Calculated properties

Calculations on Ce2RuFeSi2 [P-4m2, tetragonal] with DFT-PBEsol yield an a-axis lattice constant of 4.077 Å, a lattice parameter c of 6.622 Å, a ρ of 7.441 g/cm^3, a mean distance to the closest neighbouring atom of 2.564 Å and a mean bond length at the Ru site for 4-fold coordination of 2.380 Å. With DFT-PBEsol, we obtain for a neutral Pd self-interstitial in PdTe [P4_2/m, tetragonal] (tellurium-rich, 32 atoms/cell) a formation energy E_f of 0.57 eV.